Simulation summary

Crystal & Symmetry & System & Theory & Remark & Result \\
\hline
LaPS & Pnma & uniaxially strained by +1.5% along [100] & PBEsol & doubtful: the gap is so narrow that the bands may be inverted & electron effective mass 0.33 electron masses \\
MgBe$_3$Ge$_4$P$_8$ & C2 & ε$_{biax}$ = -2.25% in the (001) plane & HSE06 & doubtful: two programs disagree under PBEsol & energy relative to the unstrained cell 11.77 meV/atom \\
Cs2SnCl5Br & I4mm & - & PET-MAD-S 1.6 (machine-learned potential) & without LO-TO splitting & highest zone-center phonon 292 cm⁻¹ \\
W$_3$SSe$_5$ & Cm & - & EV93 & - & hole mass (harmonic mean over directions) 0.842 m_e \\
Ba2NiP2 & I4/mmm & - & AM05 & - & computed band gap 0.00 eV \\
Lu$_3$TlC & Pm$\bar{3}$m & - & r2SCAN & - & Poisson's ratio (Hill average) 0.164; longitudinal speed of sound in a polycrystal 4.230 km/s; transverse speed of sound in a polycrystal 2.681 km/s; elastic Debye temperature 315.3 K \\
TeSe$_3$O & P1 & at p = 4 GPa & PBEsol & - & electron effective mass 0.46 electron masses \\
CaRuO$_4$ & I4$_1$/amd & ε$_{biax}$ = -1% in the (001) plane & HSE06 & - & computed smallest direct gap 2.534 eV; largest spin moment on one atom 0.793 μB \\